Task: estimate the transition-state theory on optB88-vdW//r2SCAN+rVV10 (no better than guessing on published processes) result for the initial uptake of HfCl4 after the inhibitor butanal (100 Pa; a layer with a one-molecule gap in each cell wherever it stays) on amorphous Si3N4 with 4.3 NH2 and 4.3 NH per nm² versus amorphous SiO2 with 4.1 OH per nm² (precursor at 10 Pa) (remark: r2SCAN+rVV10 missed its lab check on sticking probabilities; first steps on ideal surfaces, not a film's selectivity; one patch of a glass that a learned potential made; the slab has a lower form; this approach missed its lab check on selectivity).
Answer: difference in log10 uptake rate between Si3N4 and SiO2 (150 °C, first minus second) 0.0, difference in log10 uptake rate between Si3N4 and SiO2 (250 °C, first minus second) 0.0 and difference in log10 uptake rate between Si3N4 and SiO2 (350 °C, first minus second) 0.1